{"formula": "(101) face of alpha-cristobalite SiO2 carrying 4.9 hydroxyls per square nanometre as single silanols", "case": "O atom (in C4H12NO3Si; bonded to H and O; accepting 2 H bonds from O, donating an H bond to O) of the adsorbed product of the step O-SiMe2(NMe2)* + O3 → O-SiMe2(NMeCH2-OOOH)* (earlier: SiMe2(NMe2)2 binds at O-H and loses NMe2 as HNMe2), adsorbed at a surface density of 0.61 × 10¹⁴ per cm²", "xc": "r²SCAN ΔSCF on r²SCAN+rVV10 geometries", "remark": "its lab check passed, but had no case like this; the product may have lower forms", "initial-state part of the O 1s shift (relative to the substrate's own line) [eV]": 1.97}